Simulation summary

[our DFT code (r²SCAN)] (Cu, S)-codoped CdTe (10^19.5 and 10^19 cm⁻³, respectively) grown at 400 °C and an anion share of 1 (remark: in holes, at the solubility limit): log10 of the doping limit in cm⁻³ = 19.18
[r²SCAN+U] MnV₂O₇ (No. 148): D_calc = 2.95 g/cc, decomposition energy (negative if stable) = 8 meV/atom
[DFT-r2SCAN] Ti₂CH (No. 156): magnetization M = 0.00 μB per atom
[r²SCAN+rVV10] TaReO₆ (No. 8): magnetization M = 0.00 μB per atom
[r²SCAN+rVV10] CaPb(OH)₄ (No. 10): formation energy = -1.56 eV atom⁻¹
[r²SCAN+U] FeAsO₄ (No. 20): D_calc = 3.35 g/cc, decomposition energy (negative if stable) = 39 meV/atom [expt.: FeAsO4 (monoclinic, P21/c): density 4.32 g/cm³ (single crystal, specific gravity)]
[DFT-r2SCAN] NdNi₂Sb₂ (No. 62), (100) face: CH₄ adsorption energy ΔE_ads in the molecular state from r2SCAN = -0.24 eV
[PBEsol energies in the five-frequency model] Pb impurity in Cu at 300 °C and +1.5 GPa (remark: positive pressure is hydrostatic tension): activation energy Ea of the impurity diffusion coefficient = 1.57 eV
[DFT-r2SCAN] Ni₆InSb (No. 225): computed VBM–CBM gap = 0.00 eV
[HSE (33% exact exchange) defect energies in mass action] arsenic-doped ZnTe containing 10 mol% CdTe, with a dopant concentration of 10^16.6 cm⁻³, grown at 500 °C and anion share 0.5 (remark: an upper limit): common logarithm of the compensating charge per cubic centimetre = 12
[VASP (PBE)] Cu on Pd(100) (substrate temperature 370 K, deposition rate 0.001 ML/s): intralayer diffusion barrier = 0.666 eV, activation energy for step descent = 0.515 eV, log₁₀ of the island number density in cm⁻² = 12.06, uncovered fraction of the seed surface after depositing 1 ML = 0.468 %, fraction of atoms that exchange places with seed atoms = 1.40 %
[our DFT code (PBEsol)] InAs: the InAs(110) surface with 1 O and 1 Si added, structure f90bd7: net change in energy since the start = -0.42 eV
[DFT-HSE06] CsBa₂Br₅ (No. 14): computed VBM–CBM gap = 5.63 eV
[DFT-PBE] Sr5Al9 (R-3m): magnetization M = 0.00 μB per atom
[r²SCAN+rVV10] B₄O₅S (No. 2): cell volume per atom = 12.6 Å3/atom
[our DFT code (PBE)] Pt(111) surface under −2% strain: d-band center εd = -2.34 eV, lowest energy of exchange with the subsurface layer = 0.00 eV, OH adsorption energy relative to the scaling line = 0.33 eV, overpotential for the oxygen reduction reaction = 0.650 V